Computed values

α-cristobalite SiO₂(101) slab terminated by 4.9 single Si–OH groups per nm² of surface, etch step (*O)3Si(CH3) + Cl(g) → (*O)3Si(CH2•) + HCl(g) (Cl• taking H), 1.63 nm² cell by HSE06-D3(BJ)//r²SCAN+rVV10 with a CCSD(T) cluster correction (remark: this method missed its lab check on barriers; semilocal DFT tends to lower or remove radicals' barriers; without the halogen atom's spin-orbit coupling) => transition-state energy relative to the separated reactants 0.05 eV